Task: estimate the PBEsol result for Sb4 Te7 Y1 (P-3m1).
Answer: average DOS within approximately ±0.4 eV of the Fermi level 0.400 states/eV per atom

Q: What does HSE03 give for the point defect Va_Ge (q = 0) (next to 1 Ge, 1 Rh and 7 Y) in Ge3 Rh1 Y3 (P-1) (28-atom supercell)?
A: The average DOS within approximately ±0.4 eV of the Fermi level is 0.530 states/eV per atom.

Task: estimate the r2SCAN result for the point defect Pt_Ir (site 1 of 2) in Ir2 Si1 (Pnma) (1/16 substitution).
Answer: average DOS within approximately ±0.4 eV of the Fermi level 0.467 states/eV per atom

Q: What does PBEsol give for Fe substituting for Ru in YRuGa5 (P4/mmm) (1 in 4)?
A: The average DOS within approximately ±0.4 eV of the Fermi level is 0.364 states/eV per atom.